{"compound": "hafnon (HfSiO4)", "system": "bismuth incorporated on the hafnium sublattice, Δμi = 0 for all elements, relative to the elemental phases", "method": "rev-vdW-DF2 with HSE06 band edges", "remark": "not checked against measurements", "defect formation energy with EF halfway between the VBM and CBM [eV]": 7.84, "favored charge state for the Fermi level at the gap center [e]": -1}